Computed values

compound; system; functional; remark; NQCC C_Q for ¹⁷O [MHz]
InGaZnO₄ (amorphous, quench rate = 3 K/ps); "O atom (bonded to 1 In, 1 Ga and 1 Zn; 3.44 Å from the defect) at interstitial H (charge -1; as a hydroxyl; nearest metals Ga at 2.4 Å, In at 2.5 Å, In at 2.8 Å, In at 3.2 Å and Zn at 3.3 Å)"; HSE06 on r2SCAN geometries; "such values missed their lab check; a learned potential made the glass; it may ionize in a larger cell; metals trap two of the electrons, and in HSE06 such forms are almost never as stable as charge +1; includes a lasting rearrangement of the glass; the sign means little, as η is near 1"; 4.98